DFT results

Pu (Fddd), +3.6% biaxial strain in the (010) plane, other dimensions held
functional: LDA
DOS within ~0.2 eV of E_F: 2.324 states/eV per atom
mean Fermi velocity ⟨v_F⟩: 2.323 10⁵ m/s

LiIrNiGa (F-43m, No. 216)
functional: r2SCAN-L
DOS within ~0.2 eV of E_F: 0.345 states/eV per atom
mean Fermi velocity ⟨v_F⟩: 6.481 10⁵ m/s

TaW2S4Se2 (P3m1, No. 156)
functional: r2SCAN+D3(BJ)
DOS within ~0.2 eV of E_F: 0.273 states/eV per atom

Mn5V3 (Cmmm, No. 65), at the lattice parameters of Mo5V3
functional: AM05
remark: doubtful
DOS within ~0.2 eV of E_F: 0.940 states/eV per atom
spin polarization near E_F: -35.32 %
largest local magnetic moment (spin contribution): 3.229 Bohr magnetons

CoNiFeCu (Pmm2, No. 25), (001) biaxial strain, ε = +1.5%
functional: PBEsol
DOS within ~0.2 eV of E_F: 0.799 states/eV per atom
spin polarization near E_F: -56.48 %
largest local magnetic moment (spin contribution): 2.556 Bohr magnetons
E_strained − E_unstrained: 5.466 meV/atom
average in-plane stress (tensile positive): 5.447 GPa

Bi2RuFeO6 (P4/mmm, No. 123), at 5 gigapascals
functional: OFR2
DOS within ~0.2 eV of E_F: 0.392 states/eV per atom
spin polarization near E_F: -56.86 %
largest local magnetic moment (spin contribution): 3.492 Bohr magnetons

infinite-layer GdNiO2, at 12 gigapascals
functional: r2SCAN
DOS within ~0.2 eV of E_F: 0.123 states/eV per atom
spin polarization near E_F: 66.30 %
largest local magnetic moment (spin contribution): 6.769 Bohr magnetons

In2AlAsSb2 (F222, No. 22), [001] axis strained by +3%, remaining dimensions unchanged
functional: PBEsol
DOS within ~0.2 eV of E_F: 0.411 states/eV per atom
E_strained − E_unstrained: 6.640 meV/atom
longitudinal stress in uniaxial tension (+) or compression (−): 2.838 GPa

HfMoSe4 (Cm)
functional: optB88-vdW
DOS within ~0.2 eV of E_F: 0.564 states/eV per atom

Zn3Al4Ga (R-3m, No. 166), sheared by +3.6% between the [1-100] and [11-20] axes
functional: PBEsol
DOS within ~0.2 eV of E_F: 0.344 states/eV per atom
E_strained − E_unstrained: 1.021 meV/atom
shearing stress (τ): 0.640 GPa

Ti2Tl3 (Fdd2, No. 43), sheared by +2.4% between the [001] and [010] axes
functional: r2SCAN
DOS within ~0.2 eV of E_F: 0.649 states/eV per atom
E_strained − E_unstrained: 1.313 meV/atom
shearing stress (τ): 0.813 GPa

Pd3CoPtNi5 (Pm, No. 6), (001) biaxial strain, ε = -1.5%
functional: PBEsol
DOS within ~0.2 eV of E_F: 1.394 states/eV per atom
spin polarization near E_F: -64.32 %
largest local magnetic moment (spin contribution): 1.857 Bohr magnetons
E_strained − E_unstrained: 6.347 meV/atom
average in-plane stress (tensile positive): -5.704 GPa

Ga2AlN2P (P3m1, No. 156), at 5 gigapascals
functional: PBEsol+D3(BJ)
DOS within ~0.2 eV of E_F: 0.093 states/eV per atom

PdCu2Sn4 (C2/m)
functional: r2SCAN+SOC
DOS within ~0.2 eV of E_F: 0.327 states/eV per atom

ordered Mg0.25Zn0.75Pt (I4/mmm, No. 139), (100) biaxial strain, ε = -2.4%
functional: PBEsol
DOS within ~0.2 eV of E_F: 0.212 states/eV per atom
E_strained − E_unstrained: 13.87 meV/atom
average in-plane stress (tensile positive): -6.679 GPa

Sc4AsSe3 (Cmmm, No. 65)
functional: HLE17
DOS within ~0.2 eV of E_F: 0.636 states/eV per atom